First-principles data

Crystal & Space group & System & Theory & Result \\
\hline
monoclinic gallium niobate & C2/m & -1.5% biaxial strain in the (001) plane & PBEsol & energy relative to the unstrained cell 6.156 meV/atom; mean in-plane stress, positive in tension -5.412 GPa \\
VNi & P21/m & -1.6% uniaxial strain along [010] & MEAM (force field) & energy relative to the unstrained cell 2.802 meV/atom; uniaxial stress, positive in tension -4.494 GPa \\